Simulation summary

Ru-Pt-Ni-Al compound Ru$_3$Pt$_4$NiAl$_4$ (Cm) by rMS-RPBEl => average DOS within approximately ±0.4 eV of the Fermi level 0.722 states/eV per atom
PdIrTe$_3$ (palladium iridium telluride) (Cmc2$_1$), (010) surface plane, 10.4 Å film by PBEsol => computed band gap 0.00 eV